{"compound": "Mg2Ag2In", "space_group": "P4/mbm", "system": "Sn_In, site fraction 1/6", "method": "r2SCAN+D3(BJ)-ATM", "substitutional energy [eV]": 0.22}
{"compound": "AgAl6", "space_group": "R-3m", "system": "Li_Ag, site fraction 1/4", "method": "SOGGA", "substitutional energy [eV]": -0.22}
{"compound": "Nb4W2Mo3", "space_group": "P-3m1", "system": "Sc_Nb (14-fold site), site fraction 1/16", "method": "optB88-vdW", "remark": "doubtful: it includes the strain energy of another functional's geometry", "substitutional energy [eV]": 0.80}
{"compound": "HfSi2", "space_group": "C2/c", "system": "Sb_Si (next to 4 Hf and 4 Si), site fraction 1/20", "method": "PBEsol", "substitutional energy [eV]": 1.19}
{"compound": "SrTiF5", "space_group": "C2/c", "system": "Zr substituting for Ti, 1 in 4", "method": "r2SCAN", "remark": "doubtful", "substitutional energy [eV]": 0.01}
{"compound": "HgSnAs2", "space_group": "I-42d", "system": "In_Sn, site fraction 1/8", "method": "BEEF-vdW", "remark": "doubtful: it includes the strain energy of another functional's geometry", "substitutional energy [eV]": 0.14}
{"compound": "SrNi2Si2N", "space_group": "I4/mmm", "system": "La substituting for Sr, 1 in 5", "method": "PET-OMAD-S (machine-learned potential)", "substitutional energy [eV]": -0.75}
{"compound": "fluorite-type CoSi2", "space_group": "Fm-3m", "system": "Nb_Si, site fraction 1/16", "method": "r2SCAN", "substitutional energy [eV]": 0.57}
{"compound": "Rh2NiGa3", "space_group": "P4/mmm", "system": "Sn substituting for Ga (14-fold site), 1 in 12", "method": "r2SCAN", "substitutional energy [eV]": 1.11}
{"compound": "L12 TaCo3", "space_group": "Pm-3m", "system": "Sb_Co, site fraction 1/24", "method": "HSE06", "remark": "doubtful: it includes the strain energy of another functional's geometry", "substitutional energy [eV]": 0.54}
{"compound": "CsCl-type PdIn", "system": "Ti_In, site fraction 1/16", "method": "r2SCAN", "substitutional energy [eV]": -0.02}
{"compound": "ordered Sr0.5Ca0.5IrSi", "space_group": "P4mm", "system": "Co_Ir, site fraction 1/8", "method": "LDA", "remark": "doubtful: it includes the strain energy of another functional's geometry", "substitutional energy [eV]": 0.81}
{"compound": "Ba2LaRuO6", "space_group": "R-3", "system": "Ge substituting for Ru, 1 in 4", "method": "r2SCAN+rVV10", "remark": "not the ground state", "substitutional energy [eV]": -0.66}
{"compound": "In2Ga5P3Sb4", "space_group": "P1", "system": "Si_Ga (site 3 of 5), site fraction 1/15", "method": "SOGGA", "remark": "doubtful: it includes the strain energy of another functional's geometry", "substitutional energy [eV]": 1.06}
{"compound": "TaSn3S4Se4", "space_group": "P2/m", "system": "Br_Se (next to 3 Sn), site fraction 1/8", "method": "rVV10", "substitutional energy [eV]": -0.74}
{"compound": "Ti6Pt7Al16", "space_group": "Fm-3m", "system": "Co_Pt (site 1 of 2), site fraction 1/7", "method": "LDA", "substitutional energy [eV]": 0.95}
{"compound": "Y2Pt3Pd3", "space_group": "Pmmm", "system": "Ag_Pt (site 3 of 3), site fraction 1/12", "method": "r2SCAN+SOC", "substitutional energy [eV]": 0.65}
{"compound": "M'-type LuTaO4", "system": "Au_Ta, site fraction 1/4", "method": "HSE06", "remark": "doubtful: it includes the strain energy of another functional's geometry", "substitutional energy [eV]": 12.87}
{"compound": "MgZn2-type BaMg2", "system": "Ca_Ba, site fraction 1/12", "method": "PBEsol", "substitutional energy [eV]": 0.05}
{"compound": "ordered KTe0.5S1.5", "space_group": "P21/c", "system": "Nb_Te, site fraction 1/4", "method": "HSE06", "remark": "doubtful: it includes the strain energy of another functional's geometry", "substitutional energy [eV]": -2.51}
{"compound": "1T-PtS2", "system": "Fe_Pt, site fraction 1/9", "method": "OFR2", "remark": "doubtful: it includes the strain energy of another functional's geometry", "substitutional energy [eV]": 0.47}
{"compound": "La8Rh5Ag", "space_group": "I-4", "system": "Pd_Rh (site 2 of 2), site fraction 1/10", "method": "HSE06", "remark": "doubtful: it includes the strain energy of another functional's geometry", "substitutional energy [eV]": 0.08}
{"compound": "Ga7Te10", "space_group": "R32", "system": "Cd_Te (site 1 of 5), site fraction 1/20", "method": "PBEsol", "substitutional energy [eV]": 1.97}
{"compound": "Pt3In2", "space_group": "P63/mmc", "system": "Na_In (site 2 of 3), site fraction 1/16", "method": "r2SCAN+SOC", "remark": "doubtful: it includes the strain energy of another functional's geometry", "substitutional energy [eV]": 1.62}